Task: estimate the r2SCAN-D4//ωB97X-D3(BJ) result for the reactant complex of the gas-phase reaction Al(CH3CH(CH3)O)(CH3)2 + SiH3OH → Al(OSiH3)(CH3)2 + CH3CH(CH3)OH (singlet; second reactant: a molecular model of a lone silanol, in its smallest model; surface modeled: silica) (remark: not checked against measurements).
Answer: enthalpy at 298 K relative to the separated reactants -74.5 kJ/mol

Q: What does r2SCAN+rVV10 give for HfO2 (polar orthorhombic Pca2₁) doped with Mg on 3.12% of the cation sublattice and charge-balanced by vacancies on 1.56% of O sites ((111) film at -2% biaxial strain, one quasi-random Hf31MgO63 cell, uniform polarization reversal with the polar and spacer layers swapping roles) (remark: this method missed its lab check; real films switch at far lower fields)?
A: The intrinsic coercive field from the path's steepest slope (forward) is 13.9 MV/cm and the intrinsic coercive field from the path's steepest slope (backward) is 9.4 MV/cm.

Task: estimate the r²SCAN result for a freestanding 0.61 nm (111) film of CoSi2 (Fm-3m, no. 225) (6 atomic layers, both faces Si-terminated and cut 0.77 Å above the next Co layer, with 8.2 N atoms/nm² adsorbed in an ordered layer on the top face) (remark: this method missed its lab check on elements' work functions; the adsorbed layer is unstable against desorbing as molecules).
Answer: work function (mean of the top and bottom faces) 5.52 eV

Q: What does GGA-PBEsol give for Al at the symmetric Σ7 [-111] tilt grain boundary on the (321) plane in bcc Mo (one solute atom per 0.93 nm²) (remark: only its sign in r2SCAN was checked against measurements)?
A: The Rice-Wang change in the work of separation per solute atom (negative if embrittling) (solute at its most stable site on either fracture surface) is -0.62 eV.

Q: What does HSE06 ΔSCF on r2SCAN+rVV10 geometries give for an O atom (in CO; bonded to C, and to Zn of the surface) of reacted CO (turned into CHO2 (with OH from the slab, on In and Zn)) on OH-terminated amorphous InGaZnO4 (6.9 OH nm⁻²) (coverage 0.86 per nm²) (remark: not checked against measurements; one small patch, and a learned potential made the glass; the surface is metastable, as it has a lower form; other products may be lower)?
A: The core-level O 1s binding-energy shift (relative to O bonded to C in gaseous CO) is -5.39 eV.

Task: estimate the harmonic transition-state theory on optB88-vdW//rev-vdW-DF2 result for the reaction SiH3SiH2SiH2* → SiH3SiH2* + SiH2* on Si-terminated tetragonal MoSi2(112) (remark: the same calculation in rev-vdW-DF2 missed its lab check on barriers).
Answer: log10 of the forward rate constant in s⁻¹ (200 °C) 5.6, log10 of the forward rate constant in s⁻¹ (300 °C) 6.8, log10 of the forward rate constant in s⁻¹ (400 °C) 7.7 and log10 of the backward rate constant in s⁻¹ (300 °C, per site at unit coverages) 3.1

Task: estimate the r2SCAN+rVV10 result for wurtzite AlN co-doped with Mg on 8.33% of cation sites and O on 8.33% of anion sites (stress-free, one quasi-random Al44Mg4N44O4 cell, lowest unconstrained path found for polarization reversal in 48 formula units) (remark: not checked against measurements).
Answer: switching barrier 80.8 meV per formula unit

Task: estimate the rev-vdW-DF2 with HSE06 band edges result for interstitial K in zinc-blende GeSi (F-43m) (with the pure elements as reservoirs) (remark: a lower state may be missing; not checked against measurements).
Answer: formation energy with Fermi level in mid gap 3.58 eV and most stable charge with Fermi level in mid gap 1 e

Q: What does ωB97M-V//ωB97X-D3(BJ) give for the gas-phase ion-pair formation e⁻ + PH2(OiPr) → PH2⁻ + OiPr⁺ (rearranged) + e⁻ (remark: not checked against measurements)?
A: The thermochemical threshold energy at 0 K is 7.76 eV.

Task: estimate the RPA@PBEsol//r2SCAN+rVV10 result for GaMe3 adsorbed on Si(100)-(2×1), with one H on each dimer atom (coverage 0.85 per nm², intact) (remark: not checked against measurements; at best metastable, as a reacted form is lower in r2SCAN+rVV10).
Answer: adsorption energy (negative if bound) -0.34 eV

Q: What does a collision-limit estimate on CCSD(T)//PBE0-D3(BJ) give for the gas-phase reaction Zr(NMe2)3(dmae) → Zr(NMe2)3 + dmae (dmae: 2-dimethylaminoethoxo) (remark: not checked against measurements)?
A: The log10 of an upper bound on the high-pressure rate constant in s⁻¹ (200 °C) is -37.4, the log10 of an upper bound on the high-pressure rate constant in s⁻¹ (300 °C) is -27.2 and the log10 of an upper bound on the high-pressure rate constant in s⁻¹ (400 °C) is -20.0.

Task: estimate the HSE result for Hf0.75Zr0.25O2 with the monoclinic P21/c structure, Sc acceptors on 6.25% of the cation sublattice, O-site vacancies (1.56%) providing charge compensation (stress-free, one quasi-random Hf23Zr7Sc2O63 cell) (remark: not checked against measurements).
Answer: mean optical permittivity 4.28

Q: What does r2SCAN+rVV10 give for AlN:Mg,Ta (25 and 12.5 cat%, respectively), layered hexagonal structure with the layers fixed flat (clamped to the wurtzite phase's (0001) plane at +1% biaxial strain, one quasi-random Al30Mg12Ta6N48 cell)?
A: The mean Bader charge of Al is 2.52 e, the mean Bader charge of Ta is 2.52 e, the mean Bader charge of Mg is 1.70 e and the mean Bader charge of N is -2.31 e.

Q: What does ωB97M-V/SMD//B3LYP-D4 give for the first transition state in the aqueous cleavage of the Si-N bond of SiF3-NHSiH3 (a cluster model of silicon nitride) by water (helped by NH4⁺) (3 further explicit waters, etchant at 1 mol/L, associative path; at this point: Si-O forms)?
A: The Si-N Wiberg bond order (bond to the leaving group) is 0.85, the intrinsic atomic orbital charge on the central Si is 2.03 e, the intrinsic atomic orbital charge on the leaving N is -1.20 e and the Si-O Wiberg bond order (forming bond) is 0.13.

Task: estimate the r²SCAN result for an O vacancy in a stack of amorphous Al2O3 between TaN(001) electrodes with 4.8 more O per nm² (9.5 Å from the electrode's outer plane at interface 1, in the amorphous Al2O3, at a site bonded to 2 Al, 8.0×10¹³ per cm²) (remark: one site in one model; unstable Bader basins).
Answer: number of Bader electrons that the electrode gains from the defect -0.01

Task: estimate the LAK on r2SCAN geometries result for 4H-SiC (P63mc) with P on 0.781% of the C sites (3.8×10²⁰ cm⁻³) (periodic array of neutral dopants, site beside 4 Si (quasi-cubic), at the undoped r2SCAN lattice, site symmetry 3m, no spin-orbit coupling) (remark: the same calculation in HSE06 missed its lab check; another form is close in energy, and other methods may prefer it).
Answer: calculated change in the band gap (undoped host with as many electrons in jellium) -0.009 eV, optical effective mass (undoped host with as many electrons in jellium) 0.421 m_e and unscreened plasma energy (undoped host with as many electrons in jellium) 1.11 eV

Q: What does transition-state theory on ωB97M(2)//PBE0-D3(BJ) give for the gas-phase reaction V(NtBu)(OtBu)3 → V(NtBu)(OH)(OtBu)2 + Me2C=CH2 (remark: not checked against measurements)?
A: The log10 of the high-pressure rate constant in s⁻¹ (200 °C) is -10.4, the log10 of the high-pressure rate constant in s⁻¹ (300 °C) is -6.1 and the log10 of the high-pressure rate constant in s⁻¹ (400 °C) is -3.0.

Q: What does r2SCAN ΔSCF on r2SCAN+rVV10 geometries give for an N atom (bonded to 2 C and Mo, and to Ru of the surface; one of 2 alike) of intact adsorbed Mo(NMe2)4 on Ru(0001) with a quarter monolayer of atomic oxygen adsorbed at hcp hollows in a (2×2) arrangement (coverage 0.99 per nm²) (remark: its lab check passed, but had no case like this; partly dissociated, with a bond stretched by over 18%)?
A: The core-level N 1s binding energy (from the Fermi level, calibrated to one measured line) is 397.79 eV.

Q: What does HSE give for the Ca_Pb defect in orthorhombic perovskite PbZrO3 (Pbam, no. 55) (on the 4h site with 8 O neighbours at a mean 2.73 Å) (remark: a charge may not be stable; the host's gap is unsure; the carriers may be the host's own)?
A: The transition level above valence band (0/-2) is 3.77 eV and the transition level below conduction band (0/-2) is 0.12 eV.

Q: What does transition-state theory on rev-vdW-DF2//r2SCAN+rVV10 (no better than guessing on published processes) give for the initial uptake of tetrakis(dimethylamido)hafnium after the inhibitor acetic acid (100 Pa; a full layer wherever it stays) on uncovered W(110) compared with a SiOCH surrogate, methylated amorphous SiO2 carrying 2.8 Si-bound CH3 and 1.4 OH per nm² (precursor at 10 Pa) (remark: this method missed its lab check on sticking probabilities; first steps on ideal surfaces, not a film's selectivity; one patch of a glass that a learned potential made; the slab may have a lower form; this approach missed its lab check on selectivity; uptake on SiOCH is rough; uptake on W(110) is rough)?
A: The log10 of the uptake rate on W(110) over that on SiOCH (150 °C) is -30.1, the log10 of the uptake rate on W(110) over that on SiOCH (250 °C) is -24.6 and the log10 of the uptake rate on W(110) over that on SiOCH (350 °C) is -20.9.

Q: What does ωB97M-V//ωB97X-D3(BJ) give for gaseous RhH(OAc)2⁻ (anion of: bis(acetato)hydridorhodium)?
A: The ground-state spin multiplicity is 2.

Q: What does r2SCAN-D4/SMD//B3LYP-D4 give for the breaking of the Si-N bond by HF2⁻(aq) in SiN_x modeled as the cluster Si(NH2)F2-NHSiH3 (3 further explicit waters, etchant at 1 mol/L, associative path) (remark: this method missed its lab check; ωB97M-V's Si-N barriers are far below those from measured etch rates)?
A: The Gibbs energy barrier at 25 °C (largest rise from the reactants or any minimum reached first) is 27.0 kJ/mol and the log10 of the Eyring rate per bond in s⁻¹ (25 °C, 1 mol/L of etchant) is 8.1.

Q: What does PBE0-D3(BJ)/SMD//B3LYP-D4 give for the aqueous cleavage of the Si-N bond of Si(OH)2-NH in the ring Si(OH)2NH(SiH2NH)2 (a cluster model of silicon nitride) by F⁻ (3 further explicit waters, etchant at 1 mol/L, associative path) (remark: this method missed its lab check)?
A: The Gibbs energy of the reactant complex relative to the separated reactants (25 °C) is 19.6 kJ/mol, the Gibbs energy of the first transition state relative to the separated reactants (Si-F forms, 25 °C) is 54.0 kJ/mol, the Gibbs energy of the first intermediate relative to the separated reactants (adduct, 25 °C) is 50.3 kJ/mol, the Gibbs energy of the second transition state relative to the separated reactants (H transfer, 25 °C) is 64.0 kJ/mol, the Gibbs energy of the second intermediate relative to the separated reactants (adduct, 25 °C) is 60.2 kJ/mol and the Gibbs energy of the product complex relative to the separated reactants (25 °C) is -11.0 kJ/mol.

Task: estimate the LAK on r2SCAN geometries result for a Ga atom (bonded to 5 O; 3.90 Å from the defect) at an O vacancy (charge 0; the missing O was bonded to 1 In and 2 Ga; nearest metals Ga at 1.3 Å, Ga at 1.7 Å, In at 2.5 Å, Ga at 3.1 Å and Ga at 3.4 Å) in amorphous indium gallium zinc oxide with an atomic ratio of In:Ga:Zn = 1:4:1 (remark: such values missed their lab check; a learned potential made the glass).
Answer: quadrupole coupling C_Q of ⁷¹Ga 8.0 MHz

Q: What does HSE give for the Mg_W defect in 2H-WSe2?
A: The highest stable charge is 0.00 e and the lowest stable charge is -2 e.

Task: estimate the PBE0-D3(BJ) result for the gas-phase reaction [Ti(NMe2)4]2 → 2 Ti(NMe2)4 (remark: not checked against measurements; the dimer is a loose pair).
Answer: dissociation enthalpy at 298 K 26.8 kJ/mol and reaction entropy at 298 K and 1 bar 193 J/(mol K)

Q: What does HSE06 ΔSCF on r2SCAN+rVV10 geometries give for an O atom (in C3H9HfO3; bonded to C and Hf) of the adsorbed product of the step O-H* + Hf(OMe)4 → O-Hf(OMe)3* + MeOH on hydroxylated monoclinic HfO2(-111), with 2.3 terminal OH and 2.3 bridging OH per nm² (coverage 0.76 per nm²) (remark: its lab check passed, but had no case like this; the product may have lower forms)?
A: The core-level O 1s binding energy (from the vacuum level of the adsorbate-free surface, calibrated to one measured line) is 536.76 eV and the core-level O 1s binding-energy shift (relative to the substrate's own line) is 1.57 eV.

Task: estimate the rev-vdW-DF2 result for the splitting of adsorbed SiH2N(C(CH3)(NCH3))(CH3) into surface-bound SiH2 and N,N'-dimethylacetamidinate fragments on the NiSi2(111) face terminated by silicon (Me-amd: N,N'-dimethylacetamidinate).
Answer: N-Si distance in the transition state (breaking bond) 2.86 Å, magnitude of the transition state's imaginary frequency (rigid slab) 77 cm-1, net Bader charge on the adsorbate in the transition state -0.48 e and zero-point correction to the forward barrier -0.05 eV

Task: estimate the r2SCAN+rVV10 result for SiHMe3 adsorbed on a free sheet of graphene (coverage 0.77 per nm², intact).
Answer: shortest nonbonded distance from adsorbate H to surface C 2.75 Å

Q: What does optB88-vdW//r2SCAN+rVV10 give for the reaction MoOCl4 → MoCl4* + O* on bare Co(0001) (0.84 nm² cell) (remark: r2SCAN+rVV10 missed its lab check on barriers; other bonds change too; the path was followed in a higher electronic state)?
A: The transition-state energy (relative to the separated reactants) is -2.82 eV.

Task: estimate the r2SCAN+rVV10 result for polar orthorhombic (Pca21) ZrO2 with Ca on 3.12% of the cation sites and compensating vacancies on 1.56% of the O sites ((001) film at -2% biaxial strain, one quasi-random Zr31CaO63 cell, uniform polarization reversal with oxygen crossing the cation planes, through Pbcm) (remark: this method missed its lab check; real films switch at far lower fields).
Answer: intrinsic coercive field from the path's steepest slope (forward) 15.6 MV/cm and intrinsic coercive field from the path's steepest slope (backward) 17.6 MV/cm

Q: What does RPBE//r2SCAN+rVV10 give for the reaction Al* + 3 F* + 2 SiI4(g) → Al vacancy + AlFI2(g) + 2 SiFI3(g) at a top Al atom (originally bonded to 4 F and 2 O) on non-crystalline AlOF (in a rebuilt form of the surface, 1.39 nm² cell) (remark: r2SCAN+rVV10 missed its lab check on which materials etch; one site of one small amorphous model)?
A: The overall reaction energy per atom removed is 2.63 eV.